{"formula": "amorphous InGaZnO4 (cooled at 270 K/ps)", "case": "In atom (bonded to 5 O and 1 H; to 5 O without the defect; 1.91 Å from the defect) at an O vacancy holding one H (charge -1; as H on metal; the missing O was bonded to 2 In and 2 Zn; nearest metals Zn at 1.9 Å, In at 2.0 Å, In at 2.5 Å, Zn at 2.8 Å and In at 3.5 Å)", "xc": "DFT-r2SCAN", "remark": "such values missed their lab check, which had only other elements; a learned potential made the glass; metals trap two of the electrons, and in HSE06 such forms are almost never as stable as charge +1; includes a lasting rearrangement of the glass", "quadrupole coupling C_Q of ¹¹⁵In [MHz]": 234, "field-gradient asymmetry η": 0.13}